DFT results

crystal	space group	system	functional	result	experiment
21R-silicon carbide	-	+3.6% [1-100] uniaxial strain	TASK	calculated smallest direct gap 3.579 eV	unstrained SiC (3C, F-43m): smallest direct gap 6.0 eV (298 K)
ordered W0.8Mo0.2	P-1	-	DFT-PBEsol	density of states within about 0.4 eV of the Fermi level 0.520 states/eV per atom	-